At the r2SCAN+rVV10 on rescaled r2SCAN geometries level, N bound to the Mo vacancy in Mo₂C (molybdenum hemicarbide) in Pbcn, No. 60 (N coordinated to 5 Mo, host C in off-lattice positions, vacancy formation energy included, N referenced to N₂ gas and removed Mo to elemental Mo) (remark: not checked against measurements) shows a heat of solution without zero-point correction of 2.14 eV and a dissolution energy with r2SCAN zero-point correction of 2.16 eV.